Calculations on L12 Pt₃Ni with PET-OMat-S (machine-learned potential) yield a VRH shear modulus G of 74.72 GPa, a Young's modulus E in the Hill approximation of 201.7 GPa, an elastic stiffness constant C11 of 295.4 GPa, an elastic stiffness constant C12 of 188.0 GPa, an elastic stiffness constant C44 of 93.19 GPa and a νH of 0.350.